Calculated properties

| formula | system | method | remark | result |
|---|---|---|---|---|
| a shorted capacitor of tetragonal (P4mm) BaTiO3 (001) between Pt(001) electrodes | 17 cation planes thick, ending in BaO, at -3% biaxial strain, fcc Pt strained to fit the film, abrupt single-domain model | r2SCAN+rVV10 | not checked against measurements | out-of-plane electric field Ez inside the film (negative if antiparallel to P) 0.9 MV/cm |
| Mo/o-Hf0.5Zr0.5O2/Mo stack in short circuit ((001)-oriented Pca2_1 film, (110)-oriented metal) | 8-cation-layer monodomain film, cation-ordered, biaxially strained by -2%, sharp interfaces, bcc Mo electrodes strained to the film lattice, P referenced to cubic fluorite | r2SCAN+rVV10 | not checked against measurements | out-of-plane electric field Ez inside the film (negative if antiparallel to P) 1.4 MV/cm |
| hexagonal wurtzite Al0.67Sc0.33N(0001) slab between the Ti-terminated (111) surfaces of two TiN electrodes shorted together | 8 cation planes thick, ordered alloy with zigzag chains of the rarer cation, rock-salt TiN strained to fit the film, single domain, with 1/3 F added for each outermost cation at its top interface, polarized away from the top interface | LDA on r2SCAN+rVV10 geometries | not checked against measurements; the electrode is strained by up to 5.6%; an interface reacted; a band edge is near the Fermi level in r2SCAN+rVV10, so carriers may spill into the film | out-of-plane electric field Ez inside the film (negative if antiparallel to P) 8.0 MV/cm |
| ferroelectric orthorhombic (Pca2_1) Hf0.5Zr0.5O2(001) sandwiched between RuAl(110) electrodes under short-circuit conditions | 8 cation planes thick, ordered alloy, CsCl-type RuAl strained to fit the film, abrupt single-domain model, polarization counted from cubic fluorite, with 1/2 O removed and 1/2 N added for each outermost cation at its top interface, polarized toward the top interface | TASK on r2SCAN+rVV10 geometries | not checked against measurements | out-of-plane electric field Ez inside the film (negative if antiparallel to P) 0.3 MV/cm |
| shorted capacitor with a tetragonal BaTiO3 (001) ferroelectric layer (P4mm) on SrRuO3(001) with SrO termination and under Pd(001) | 17 cation planes, TiO2-terminated, cubic perovskite SrRuO3 and fcc Pd electrodes strained to the film, abrupt single-domain model, P down, away from the top interface | r2SCAN+rVV10 | not checked against measurements; sensitive to spin; a band edge is near the Fermi level in r2SCAN+rVV10, so carriers may spill into the film | out-of-plane electric field Ez inside the film (negative if antiparallel to P) -1.1 MV/cm |
| W/o-Hf0.5Zr0.5O2/W stack in short circuit ((001)-oriented Pca2_1 film, (110)-oriented metal) | bcc W strained to fit an ordered-alloy film of 8 cation layers, sharp interfaces, single domain, P defined relative to cubic fluorite, top-electrode interface with 100% Y substitution in the outermost cation layer and 1/2 O removed per substituent, poled away from the top electrode | RPBE on r2SCAN+rVV10 geometries | not checked against measurements | out-of-plane electric field Ez inside the film (negative if antiparallel to P) -3.2 MV/cm |
| hexagonal wurtzite Al0.75Y0.25N(0001) slab between the N-terminated (111) surfaces of two ZrN electrodes shorted together | t = 8 cation layers, cation-ordered alloy (minority species in zigzag chains), ZrN (B1) strained to lattice-match the film, monodomain state | LDA on r2SCAN+rVV10 geometries | not checked against measurements; an electrode reconstructed; an interface reacted | out-of-plane electric field Ez inside the film (negative if antiparallel to P) -4.1 MV/cm |
| ferroelectric orthorhombic (Pca2_1) Hf0.5Zr0.5O2(001) sandwiched between RhAl(110) electrodes under short-circuit conditions | 8-cation-layer film, cation-ordered, RhAl electrodes (CsCl structure) strained to the film's lattice, monodomain, sharp interfaces, polarization referenced to the cubic fluorite phase | LDA on r2SCAN+rVV10 geometries | not checked against measurements | out-of-plane electric field Ez inside the film (negative if antiparallel to P) 3.8 MV/cm |
| a shorted capacitor of polar (Pca21) Hf0.5Zr0.5O2 (001) between NbN(110) electrodes | 8 cation planes thick, ordered alloy, rock-salt NbN strained to fit the film, abrupt single-domain model, polarization counted from cubic fluorite | TASK on r2SCAN+rVV10 geometries | not checked against measurements | out-of-plane electric field Ez inside the film (negative if antiparallel to P) -9.4 MV/cm |
| Ru(0001)/w-AlN(0001)/Ru(0001) junction in short circuit | 8 cation planes thick, hcp Ru strained to fit the film, abrupt single-domain model, with 2/3 N added for each outermost cation at its top interface, polarized away from the top interface | TASK on r2SCAN+rVV10 geometries | not checked against measurements | out-of-plane electric field Ez inside the film (negative if antiparallel to P) 7.9 MV/cm |
| W/o-HfO2/W stack in short circuit ((001)-oriented Pca2_1 film, (110)-oriented metal) | 8 cation planes thick, bcc W strained to fit the film, abrupt single-domain model, polarization counted from cubic fluorite, with 1 O added for each outermost cation at its top interface, polarized toward the top interface | r2SCAN+rVV10 | not checked against measurements | out-of-plane electric field Ez inside the film (negative if antiparallel to P) 0.0 MV/cm |
| w-Al0.67Sc0.33N(0001) capacitor (Pt(111) electrodes, shorted, V = 0) | t = 8 cation planes, chain-ordered alloy with zigzag chains of the less abundant cation, fcc Pt lattice-matched to the film by strain, abrupt single-domain model, 1 ML Al replacing the outermost electrode plane at the top interface, P away from the top interface | RPBE on r2SCAN+rVV10 geometries | not checked against measurements; an electrode reconstructed | out-of-plane electric field Ez inside the film (negative if antiparallel to P) 0.2 MV/cm |
| shorted capacitor with O-ended IrO2(100) electrodes on both sides of monoclinic (P21/c) HfO2 (001) | 8 cation planes thick, clamped to the polar phase's lattice, twofold axis a along the polar phase's long axis, rutile IrO2 strained to fit the film, abrupt single-domain model | r2SCAN+rVV10 | not checked against measurements; the electrode is strained by up to 5.1%; an electrode reconstructed | absolute value of the out-of-plane field Ez in the film 1.6 MV/cm |
| a shorted capacitor of polar (Pca21) Hf0.5Zr0.5O2 (111) between Pt(111) electrodes | 6 cation planes thick, ordered alloy, fcc Pt strained to fit the film, abrupt single-domain model, polarization counted from cubic fluorite, with 1 O removed for each outermost cation at its top interface, polarized away from the top interface | LDA on r2SCAN+rVV10 geometries | not checked against measurements | out-of-plane electric field Ez inside the film (negative if antiparallel to P) 4.5 MV/cm |
| w-AlN(0001) capacitor (Pt(111) electrodes, shorted, V = 0) | 8 cation planes thick, fcc Pt strained to fit the film, single domain, with 1/3 O added for each outermost cation at its top interface, polarized toward the top interface | PBEsol on r2SCAN+rVV10 geometries | not checked against measurements; an electrode reconstructed; an interface reacted | out-of-plane electric field Ez inside the film (negative if antiparallel to P) -6.9 MV/cm |
| a shorted capacitor of polar (Pca21) ZrO2 (001) between Mo(110) electrodes | 8 cation planes thick, bcc Mo strained to fit the film, abrupt single-domain model, polarization counted from cubic fluorite, with 1 O added for each outermost cation at its top interface, polarized away from the top interface | LDA on r2SCAN+rVV10 geometries | not checked against measurements | out-of-plane electric field Ez inside the film (negative if antiparallel to P) -1.4 MV/cm |
| polar Pca2_1 Hf0.5Zr0.5O2(001) slab between the Ti faces of two TiN(111) electrodes shorted together | ordered-alloy film 8 cation planes thick, rock-salt TiN strained to match it, abrupt single-domain model, polarization from the cubic fluorite reference, top interface with Al taking the metal sites of the electrode's first plane, P pointing away from the top interface | PBEsol on r2SCAN+rVV10 geometries | not checked against measurements; the film became distorted at an interface | out-of-plane electric field Ez inside the film (negative if antiparallel to P) -2.0 MV/cm |
| zero-bias (short-circuit) capacitor with Ru(0001) contacts on both faces of a P42/nmc ZrO2(100) layer | 8 cation planes thick, clamped to the polar phase's lattice, pseudocubic indices, fourfold axis in the plane along the polar phase's long axis, hcp Ru strained to fit the film, abrupt single-domain model | LDA on r2SCAN+rVV10 geometries | not checked against measurements; the electrode is strained by up to 5.5%; the film's middle turned polar | absolute value of the out-of-plane field Ez in the film 1.2 MV/cm |
| Pd/o-Hf0.5Zr0.5O2/Pd stack in short circuit ((001)-oriented Pca2_1 film, (111)-oriented metal) | 8 cation layers thick, ordered alloy, fcc Pd strained to match the film, abrupt interfaces, single domain, polarization relative to cubic fluorite | LDA on r2SCAN+rVV10 geometries | not checked against measurements; the electrode is strained by up to 5.4% | out-of-plane electric field Ez inside the film (negative if antiparallel to P) 3.5 MV/cm |
| a shorted capacitor of polar (Pca21) HfO2 (111) between Ru(0001) electrodes | 6 cation planes thick, hcp Ru strained to fit the film, abrupt single-domain model, polarization counted from cubic fluorite, with 1/2 H added for each outermost cation at its top interface, polarized toward the top interface | RPBE on r2SCAN+rVV10 geometries | not checked against measurements | out-of-plane electric field Ez inside the film (negative if antiparallel to P) 0.8 MV/cm |
| a shorted capacitor of polar (Pca21) Hf0.5Zr0.5O2 (001) between LaO-ended LaNiO3(001) electrodes | 8 cation planes thick, ordered alloy, cubic perovskite LaNiO3 strained to fit the film, abrupt single-domain model, polarization counted from cubic fluorite | RPBE on r2SCAN+rVV10 geometries | not checked against measurements; the electrode is strained by up to 6.2%; an electrode reconstructed | out-of-plane electric field Ez inside the film (negative if antiparallel to P) -2.0 MV/cm |
| a shorted capacitor of tetragonal (P4mm) BaTiO3 (001) between Rh-ended RhAl(001) electrodes | 17 cation planes thick, ending in TiO2, CsCl-type RhAl strained to fit the film, abrupt single-domain model | PBEsol in Quantum ESPRESSO on r2SCAN+rVV10 geometries | not checked against measurements; the electrode is strained by up to 5.7%; carriers spilled into the film in r2SCAN+rVV10, so barriers and fields reflect a pinned band edge, not the interface | out-of-plane electric field Ez inside the film (negative if antiparallel to P) -1.4 MV/cm |
| short-circuited capacitor of orthorhombic Pca2_1 Hf0.5Zr0.5O2(001) with HfN(001) electrodes | tFE = 8 cation layers, ordered cations, B1-HfN strained to the FE lattice, abrupt monodomain model, P vs. cubic fluorite | RPBE on r2SCAN+rVV10 geometries | not checked against measurements; the film became distorted at an interface | out-of-plane electric field Ez inside the film (negative if antiparallel to P) -5.1 MV/cm |
| a shorted capacitor of polar (Pca21) Hf0.5Zr0.5O2 (111) between Ru(0001) electrodes | 6 cation planes thick, ordered alloy, hcp Ru strained to fit the film, abrupt single-domain model, polarization counted from cubic fluorite, with Sn in place of all the outermost cations at its top interface, polarized toward the top interface | PBEsol on r2SCAN+rVV10 geometries | not checked against measurements | out-of-plane electric field Ez inside the film (negative if antiparallel to P) 2.2 MV/cm |